{"compound": "PtF4", "space_group": "Fdd2, #43", "method": "optB88-vdW//rev-vdW-DF2", "remark": "not checked against measurements; has imaginary modes", "harmonic enthalpy of formation at 298 K (from solid Pt and F2 gas at 1 bar) [eV/atom]": -1.359}
{"compound": "surface reaction CH3CO_ads → CH3_ads + CO_ads over Rh(111)", "method": "r²SCAN+rVV10//rev-vdW-DF2", "remark": "not checked against measurements; the slab's lower magnetic state isn't used", "reaction energy (each species adsorbed separately) [eV]": -0.55}
{"compound": "amorphous Ga-Zn oxide (Ga:Zn = 1:1)", "system": "Ga atom (bonded to 4 O at 1.84 to 1.89 Å) (the higher in coupling of 2 such), defect-free, quenched sample 2", "method": "HSE06 on r²SCAN geometries", "remark": "such values missed their lab check; a learned potential made the glass", "quadrupole coupling C_Q of ⁷¹Ga [MHz]": 13.2}
{"compound": "Mo2SbS2", "space_group": "P2_1/m, #11", "system": "r2SCAN structure, axes b < a < c", "method": "HSE06 + Boltzmann transport with a constant mean free path", "remark": "the same calculation in r2SCAN missed its lab check; so anisotropic that a polycrystal's value can lie far from the mean", "ordinary weak-field Hall coefficient at 295 K (negative if electron-like) (averaged over directions) [×10⁻¹⁰ m³/C]": 6.07}
{"compound": "monoclinic Ga2O3", "system": "point defect Ba(Ga), on the 4i site with 4 O neighbours at a mean 1.85 Å, with the pure elements as reservoirs", "method": "HSE06", "remark": "not checked against measurements", "formation energy with Fermi level in mid gap [eV]": 3.38, "most stable charge with Fermi level in mid gap [e]": -1, "formation energy with Fermi level at valence band top (charge +2) [eV]": 0.53, "formation energy with Fermi level at valence band top (charge -1) [eV]": 5.49}
{"compound": "non-crystalline In2O3", "system": "O atom (bonded to 3 In; to 4 In without the defect; 2.91 Å from the defect) at an O vacancy holding one H (charge +1; as H on metal; the missing O was bonded to 4 In; nearest metals In at 2.2 Å, In at 2.2 Å, In at 2.4 Å, In at 2.6 Å and In at 3.6 Å)", "method": "r²SCAN", "remark": "such values missed their lab check; a learned potential made the glass; includes a lasting rearrangement of the glass", "quadrupole coupling C_Q of ¹⁷O [MHz]": 4.37, "field-gradient asymmetry η": 0.60}
{"compound": "AlF3 bulk phase", "space_group": "R-3c", "system": "etch reaction AlF3(s) + Hhfac(g) → AlF2(hfac)(g) + HF(g)", "method": "rev-vdW-DF2//r²SCAN+rVV10", "remark": "only r2SCAN+rVV10 has a lab check's verdict", "overall reaction energy per atom removed [eV]": 2.03}
{"compound": "180° DW on (21-30) in wurtzite-type MgS", "system": "an IDB* with a kink every 2½ cells, whose step moves those kinks, at +3% biaxial strain across the polar axis", "method": "GGA-PBEsol", "remark": "not checked against measurements", "wall energy [mJ/m²]": 67.4, "barrier for the whole wall to move one step [mJ/m²]": 36.3, "change in polarization across the wall [μC/cm²]": 91.9}
{"compound": "w-AlN(0001) capacitor (Pd(110) electrodes, shorted, V = 0)", "system": "8 cation planes thick, fcc Pd strained to fit the film, abrupt single-domain model", "method": "r²SCAN+rVV10", "remark": "not checked against measurements", "lower principal strain of the electrode to fit the film (positive if tensile) [%]": -2.6, "higher principal strain of the electrode to fit the film (positive if tensile) [%]": -0.6}
{"compound": "amorphous oxide with a metal composition of In:Ga:Zn = 5:1:3", "system": "O atom (bonded to 1 In, 1 Ga and 2 Zn; 3.18 Å from the defect) at an O vacancy (charge 0; the missing O was bonded to 2 In and 2 Zn; nearest metals In at 1.4 Å, Zn at 1.8 Å, Zn at 2.6 Å, In at 2.6 Å and Zn at 3.1 Å)", "method": "r²SCAN", "remark": "such values missed their lab check; a learned potential made the glass", "quadrupole coupling C_Q of ¹⁷O [MHz]": 2.57, "field-gradient asymmetry η": 0.76}
{"compound": "one Fe atom on free-standing monolayer h-BN with a four-atom hole (one N and its three neighbours)", "system": "at the transition state for passing through", "method": "r²SCAN+rVV10", "deformation energy of the sheet [eV]": 1.15}
{"compound": "unsupported (110) nanosheet comprising 5 cationic layers of t-HfO2 (P42/nmc)", "system": "indexed on a 3.6 × 3.6 × 5.2 Å cell, bare, held to its symmetry", "method": "r²SCAN+rVV10", "remark": "not checked against measurements; keeps its phase only while its symmetry is held; the k-mesh can miss a band edge", "ionisation energy (mean of both faces) [eV]": 7.48, "electron affinity (mean of both faces) [eV]": 3.60, "theoretical band gap (counting any surface states) [eV]": 3.87}
{"compound": "Ru", "space_group": "P6_3/mmc, #194", "system": "substitutional In solute on the Ru site at the core of a basal-slip ⟨a⟩ edge dislocation, Burgers vector 1/3⟨11-20⟩, line along ⟨1-100⟩, glide plane (0001), one defect per 9.3 Å of line", "method": "RPBE on PBEsol geometries", "remark": "the same calculation in r2SCAN missed its lab check in other metals", "binding energy to the dislocation (positive if they attract) [eV]": 1.98}
{"compound": "Al2O3-covered Al0.25Ga0.75N(0001)", "system": "Al atom (bonded to 3 O at 1.78 to 1.88 Å and 1 N at 1.89 Å; 3.5 Å from the defect's centre; 0.9 Å into the amorphous Al2O3 from the interface at the N face (000-1) of Al0.25Ga0.75N) at an O vacancy (charge +2; 2.9 Å into the amorphous Al2O3 from the interface at the N face (000-1) of Al0.25Ga0.75N) in a stack", "method": "HSE06 ΔSCF", "remark": "atoms' shifts narrowly missed their lab check; one small model of the interface; the glass has partly ordered; includes a wider rearrangement of the stack; atoms move off their sites; the frozen core made Al's shifts 12% off in test molecules", "core-level Al 2p binding-energy shift (relative to the same atom without the defect) [eV]": 1.58}
{"compound": "Zr_ad on the Al-terminated (0001) surface of Zr4Al3 (P6/mmm)", "system": "ideal cut, lowest-energy termination", "method": "RPBE", "remark": "not checked against measurements; may include the magnetism of the slab's underside; uses lower magnetic states in which it wasn't relaxed", "effective formation energy (against the bulk, stoichiometric crystal at 300 °C) [eV]": 0.63}
{"compound": "D022 Al3Hf", "space_group": "I4/mmm, #139", "system": "r2SCAN structure", "method": "r²SCAN", "product ρλ of resistivity and mean free path (constant mean free path, along a) [×10⁻¹⁶ Ω m²]": 14.8, "product ρλ of resistivity and mean free path (constant mean free path, along c) [×10⁻¹⁶ Ω m²]": 16.0, "product ρλ of resistivity and mean free path (constant mean free path, from the conductivity's mean over directions) [×10⁻¹⁶ Ω m²]": 15.2}
{"compound": "Sn-substituted 4H-SiC (P63mc, 2.08% of C atoms replaced, dopant density 1.0×10²¹ cm⁻³)", "system": "periodic array of neutral dopants, site beside 4 Si (hexagonal), at the undoped r2SCAN lattice, site symmetry 3m, no spin-orbit coupling", "method": "TASK on r²SCAN geometries", "remark": "not checked against measurements; another form is close in energy, and other methods may prefer it", "band velocity relative to the undoped band's (corrected for the array's band folding, conduction band, at the level that one electron per dopant would reach)": 0.97, "spectral weight kept by the unfolded band (conduction band, at the level that one electron per dopant would reach) [%]": 92, "share of the band on Sn (conduction band, at the level that one electron per dopant would reach) [%]": 3.8, "share of the band on the replaced atom before doping (conduction band, at the level that one electron per dopant would reach) [%]": 0.4}
{"compound": "Al(N(CH3)2)Br* → AlBr* + N(CH3)2* on the Al/Sc-terminated Al3Sc(111) surface", "method": "harmonic transition-state theory on r²SCAN+rVV10//rev-vdW-DF2", "remark": "the same calculation in rev-vdW-DF2 missed its lab check on barriers; no saddle was found on the path", "log10 of the forward rate constant in s⁻¹ (200 °C)": 6.9, "log10 of the forward rate constant in s⁻¹ (300 °C)": 8.3, "log10 of the forward rate constant in s⁻¹ (400 °C)": 9.3, "log10 of the backward rate constant in s⁻¹ (300 °C, per site at unit coverages)": 10.7}
{"compound": "alpha-quartz SiO2", "system": "As(Si)-N(O) complex, charge 0, atom: O with 1 Si at 1.64 Å and 1 As at 1.72 Å, 1.7 Å from the defect", "method": "r²SCAN ΔSCF", "remark": "such values missed their lab check", "core-level O 1s binding-energy shift (relative to the perfect crystal) [eV]": 0.21, "initial-state part of the O 1s shift (relative to the perfect crystal) [eV]": 0.81, "final-state (screening) part of the O 1s shift (relative to the perfect crystal) [eV]": -0.60}
{"compound": "gas-phase dissociative electron attachment e⁻ + PH2(OEt) → PH2⁻ + OEt", "method": "B2GP-PLYP-D3(BJ)//ωB97X-D3(BJ)", "remark": "not checked against measurements; a structure keeps a stray imaginary mode", "thermochemical threshold energy at 0 K [eV]": 2.23}
{"compound": "InGaZnO4 in a low-density amorphous state at 5.24 g/cm³", "system": "O atom (bonded to 2 In and 1 Zn; 3.77 Å from the defect) at interstitial H (charge -1; as H on metal; nearest metals Ga at 1.5 Å, Ga at 2.8 Å, Zn at 3.0 Å, Ga at 3.1 Å and Zn at 3.7 Å)", "method": "r²SCAN", "remark": "such values missed their lab check; a learned potential made the glass; usually not the lowest form at this charge", "quadrupole coupling C_Q of ¹⁷O [MHz]": 3.21, "field-gradient asymmetry η": 0.80}
{"compound": "β-Si3N4(0001) surface with OH and NH densities of 6.0 and 6.0 nm⁻², respectively", "system": "reaction N-H* + Hf(NMe2)4 → N-Hf(NMe2)3* + HNMe2 (Hf(NMe2)4 = tetrakis(dimethylamido)hafnium) at a full inhibitor layer of (dimethylamino)trimethylsilane (bound by SiMe3(NMe2) + H* → SiC3H9* + C2H7N; 2.0 per nm²), 1.50 nm² cell, gas at 10 Pa", "method": "transition-state theory on HSE06-D3(BJ)//r²SCAN+rVV10", "remark": "not checked against measurements; from a constrained structure, not a true saddle; the final products' energy is unknown; the slab has a lower form; with estimated vibrations", "log10 of the net rate per site in s⁻¹, ignoring competing reactions (150 °C)": -66.7, "log10 of the net rate per site in s⁻¹, ignoring competing reactions (250 °C)": -54.5, "log10 of the net rate per site in s⁻¹, ignoring competing reactions (350 °C)": -46.2}
{"compound": "an adlayer of SiH3 on Co/Si-terminated CoSi(100)", "system": "1.17 nm² cell", "method": "RPBE//rev-vdW-DF2", "remark": "not checked against measurements", "mean formation energy per adsorbate (0.9 per nm², against SiH4(g) and H2(g)) [eV]": -0.65, "mean formation energy per adsorbate (1.7 per nm², against SiH4(g) and H2(g)) [eV]": -0.69, "mean formation energy per adsorbate (3.4 per nm², against SiH4(g) and H2(g)) [eV]": -0.67, "mean formation energy per adsorbate (4.3 per nm², against SiH4(g) and H2(g)) [eV]": -0.63, "mean formation energy per adsorbate (5.1 per nm², against SiH4(g) and H2(g)) [eV]": -0.58, "mean formation energy per adsorbate (6.0 per nm², against SiH4(g) and H2(g)) [eV]": -0.38}
{"compound": "bare Cu(111)", "system": "HfCl4 adsorbed on a full inhibitor layer of butylamine (bound by BuNH2 → C4H10N* + ½ H2; 6.1 per nm²), less one molecule per cell,, 1.48 nm² cell", "method": "transition-state theory on r²SCAN+rVV10", "remark": "not checked against measurements; the adsorbed precursor has a lower state, perhaps behind a barrier; with estimated vibrations", "log10 of the rate constant of molecular desorption in s⁻¹ (150 °C)": 12.3}